| formula | symmetry | theory | optical dielectric constant | refr. index | n_max − n_min | sub-bandgap reflectance | electronic polarizability [Å³ per formula unit] | highest polar LO phonon frequency [cm⁻¹] |
|---|---|---|---|---|---|---|---|---|
| Ge2TeS | P21/m | r²SCAN | 23.5 | 4.85 | 1.950 | 0.433 | 21.3 | 301 |